Crystal	Symmetry	System	Method	Ionization potential (IP) [eV]
KTlO	C2/m	(010) surface, 7.2 Å film	PBEsol+D3(BJ)	3.4
Ir2InO6	P-31m	(11-20) facet, 5.1 Å thick film	HSE06	6.2
AcGaF6	R-3m	(11-20) facet, 7.1 Å thick film	r2SCAN+D4	9.6
VTe2	R3m	sheet, number of layers: 1	vdW-DF2	5.4
Si2CGe	Fmm2	(100) facet, 3.5 Å thick film	LDA	4.7
BaAgSb	I41md	(100) facet, 4.7 Å thick film	PBEsol	2.5
Ba2SiO2S2	P21/m	(010) facet, 6.1 Å thick film	r2SCAN	5.3
GaF3	-	(10-10) film, roughly 7 angstroms thick	TPSS	9.8